Computed values

1. Si0.5Ge0.5(100), with OH on each dimer's Si and H on its Ge, on alternate sides of the row, HfCl4 adsorbed on a full inhibitor layer of (dimethylamino)trimethylsilane (bound by SiMe3(NMe2) + H* → SiC3H9* + C2H7N; 3.3 per nm²), 1.22 nm² cell: r2SCAN+rVV10 (remark: one random arrangement of the alloy) nearest-neighbour distance from the molecule's Hf to inhibitor H 3.31 angstrom, precursor Hf height relative to the top of the undisturbed layer (highest heavy atom) 2.9 angstrom
2. bare copper(110), HfCl4 adsorbed on a full inhibitor layer of butanethiol (bound by BuSH → C4H9S* + ½ H2; 5.6 per nm²), A = 1.08 nm² per cell: r2SCAN+rVV10 nearest-neighbour distance from the molecule's Hf to inhibitor H 2.95 angstrom, precursor Hf height relative to the top of the undisturbed layer (highest heavy atom) 3.3 angstrom, net QTAIM (Bader) charge of the adsorbed species 0.00 e
3. bare W(110), tetrakis(dimethylamido)hafnium adsorbed on a full inhibitor layer of phenol (bound by phenol → C6H5O* + ½ H2; 2.7 per nm²), 1.48 nm² cell: r2SCAN+rVV10 nearest-neighbour distance from the molecule's Hf to inhibitor H 3.11 angstrom, precursor Hf height relative to the top of the undisturbed layer (highest heavy atom) 1.3 angstrom, net QTAIM (Bader) charge of the adsorbed species 0.02 e
4. bare ruthenium(0001), (cyclopentadienyl)tris(dimethylamido)hafnium adsorbed on a full inhibitor layer of 1-octanethiol (bound by OctSH → C8H17S* + ½ H2; 5.7 per nm²), less one molecule per cell,, A = 1.57 nm² per cell: r2SCAN+rVV10 (remark: the reference layer relaxed to a lower form) nearest-neighbour distance from the molecule's Hf to inhibitor H 3.36 angstrom, precursor Hf height relative to the top of the undisturbed layer (highest heavy atom) 3.9 angstrom, net QTAIM (Bader) charge of the adsorbed species 0.01 e